Calculated properties

When the silyl-transfer reaction VCl4 + SiH4 → V(SiH3)Cl3 + HCl in the gas phase is calculated with PW6B95-D3(BJ)//ωB97X-D3(BJ) (remark: not checked against measurements), the enthalpy of reaction at 298 K is 103.7 kJ mol⁻¹. When Ta_i migration in hexagonal WC (tungsten carbide) in P-6m2, No. 187 is calculated with PBEsol on r2SCAN geometries (remark: not checked against measurements; a lower path may be missing), the 3D migration barrier is 4.04 eV, the solution energy at the highest saddle point, relative to bulk Ta is 15.12 eV and the Em for the direct interstitial mechanism, solute never residing on a host site is 3.32 eV. When the band of the O-H stretch of weakly hydrogen-bonded OH bonded to Si (the higher in wavenumber of 2 such; 2 modes per cell) at the reacting site before the step O-H* + BCl3 → O-BCl2* + HCl on α-cristobalite SiO2(101) slab bearing 4.9 single silanols (≡Si-OH) per square nanometer of surface (1.6 nm² supercell) is calculated with rev-vdW-DF2, the mean length of the bonds involved in the stretch is 0.976 Å. We ran r2SCAN+rVV10 on orthorhombic Pca2_1 Hf0.5Zr0.5O2:La (6.25% of cation sites) with compensating vacancies on 1.56% and additional uncompensated vacancies on 1.56% of the O sites (cell relaxed to zero stress, single Hf15Zr15La2O62 SQS, all units switched together through Pbcm, oxygen penetrating the cation planes) (remark: an electronic state is unsure) and found that its mean distance moved by the anions relative to the cations is 0.680 Å and its anion effective charge Z_eff averaged over its displacement is -2.24 e. When rhombohedral GeTe (germanium telluride) in R3m, No. 160 (polar rhombohedral structure, in compression along [0001], other stresses relaxed) is calculated with r2SCAN, the [2-1-10] lateral strain at a longitudinal compressive strain of 0.8% is 0.1 %, the [2-1-10] lateral strain at a longitudinal compressive strain of 2% is 0.3 %, the [2-1-10] lateral strain at a longitudinal compressive strain of 4% is 0.7 % and the [2-1-10] lateral strain at a longitudinal compressive strain of 6% is 1.1 %. When a Ga atom (neighbours O at 1.83, 1.85 and 1.87 Å; H at 1.61 Å; nearest metal Zn at 3.02 Å; 1.61 Å from the defect) at an O vacancy holding one H (charge +1; as H on metal; the missing O was bonded to 2 Ga and 2 Zn; nearest metals Ga at 1.8 Å, Ga at 1.9 Å, Zn at 2.5 Å, Zn at 2.7 Å and Zn at 3.3 Å) in amorphous mixed oxide of indium, gallium and zinc in the atomic proportions 1:1:4 is calculated with HSE06 ΔSCF on r2SCAN geometries (remark: not checked against measurements; a learned potential made the glass; includes a lasting rearrangement of the glass; without the cell's charged background, about 0.2 eV higher per unit of positive charge), the Ga 2p XPS binding energy shift vs. the mean over Ga atoms in the defect-free film is 0.30 eV. We ran a mean-field microkinetic model on RPBE//rev-vdW-DF2 (worse than guessing on published processes) on W growth on W(110) by thermal ALD, half-cycle A: W(C6H6)2, half-cycle B: N2O (doses: 10 Pa for 2 s then 100 Pa for 10 s, with 5 s purges) (remark: this model missed its lab check; the model has no sink for the precursor's carbon, so any that stays limits growth; saturation is unsure, as dense layers rebuild the surface; no growth of W, with solid W17O47 favoured; that may be false, as this functional puts deposition too far uphill) and found that its net W deposition per ALD cycle at 300 °C is 0.00 atoms/nm² and its net W deposition per ALD cycle at 400 °C is 0.012 atoms/nm². When a vacancy of O next to a vacancy of O in monoclinic HfO2 in P21/c (on the O site with 4 Hf neighbours at a mean 2.20 Å and the O site with 4 Hf neighbours at a mean 2.20 Å, net spin 0 μB at charge -2 and 1 μB at charge -3) is calculated with r2SCAN (remark: the spin is unsure; one charge would lose its carrier to a band; this method missed its lab check), the trap level Et − Ev (3-/2-) is 4.77 eV and the trap depth Ec − Et (3-/2-) is -0.19 eV.